Simulation summary

DFT-r2SCAN run on NiGe (nickel germanide) (space group Pnma, orthorhombic), MnP-type structure, axes b < a < c, in tension along [001], other stresses relaxed finished: strain energy (at 1% tensile strain) = 0.5 meV/atom, strain energy (at 2.5% tensile strain) = 3.1 meV/atom, strain energy (at 5% tensile strain) = 11.4 meV/atom, strain energy (at 6.2% tensile strain) = 17.0 meV/atom, strain energy (at 6.9% tensile strain) = 20.2 meV/atom, strain energy (at 7.5% tensile strain) = 23.4 meV/atom
DFT-r2SCAN run on Ru (space group Fm-3m), in compression along [110], other stresses relaxed (remark: past the first instability in r2SCAN) finished: strain energy (at 8% compressive strain) = 177.0 meV/atom, strain energy (at 10% compressive strain) = 293.6 meV/atom, strain energy (at 12% compressive strain) = 446.1 meV/atom, strain energy (at 14% compressive strain) = 636.0 meV/atom, strain energy (at 14.7% compressive strain) = 712.3 meV/atom, strain energy (at 15.4% compressive strain) = 781.6 meV/atom
DFT-r2SCAN run on GaSb (gallium antimonide) (space group F-43m, cubic), in shear on (001) along [100], other stresses relaxed finished: strain energy (at 21% shear strain) = 156.7 meV/atom, strain energy (at 24.5% shear strain) = 203.6 meV/atom, strain energy (at 28% shear strain) = 251.0 meV/atom, strain energy (at 31.5% shear strain) = 292.9 meV/atom
DFT-r2SCAN run on SiC (silicon carbide) (space group F-43m, cubic), in shear on (001) along [100], other stresses relaxed (remark: past the peak, where the crystal may have given way) finished: strain energy (at 36.8% shear strain) = 1274.2 meV/atom
DFT-r2SCAN run on Mo5Si3 (space group I4/mcm), W5Si3-type structure, in shear on (110) along [1-11], other stresses relaxed finished: strain energy (at 1.4% shear strain) = 1.2 meV/atom, strain energy (at 3.5% shear strain) = 7.3 meV/atom, strain energy (at 7% shear strain) = 28.7 meV/atom, strain energy (at 10.5% shear strain) = 62.5 meV/atom, strain energy (at 14% shear strain) = 106.3 meV/atom, strain energy (at 17.5% shear strain) = 157.0 meV/atom
DFT-r2SCAN run on Ti2N (dititanium nitride) (space group P42/mnm, tetragonal), anti-rutile-type structure, in tension along [001], other stresses relaxed finished: strain energy (at 30% tensile strain) = 667.1 meV/atom, strain energy (at 32.5% tensile strain) = 737.8 meV/atom, strain energy (at 35% tensile strain) = 807.2 meV/atom
DFT-r2SCAN run on CoAl (cobalt aluminide) (space group Pm-3m, cubic), in biaxial tension in (100), equal strains in the plane, free along its normal (remark: run without spin, though a magnetic state lies lower at the highest stress; past the first instability in r2SCAN) finished: strain energy (at 18% biaxial strain) = 608.4 meV/atom, strain energy (at 20% biaxial strain) = 717.9 meV/atom, strain energy (at 22% biaxial strain) = 827.5 meV/atom, strain energy (at 24% biaxial strain) = 935.2 meV/atom
DFT-r2SCAN run on NbN (niobium nitride) (space group Fm-3m, cubic), in uniaxial strain normal to (100), lateral lattice held (remark: in r2SCAN the structure is unstable, or nearly so, even before it's strained) finished: strain energy (at 18% tensile strain) = 332.3 meV/atom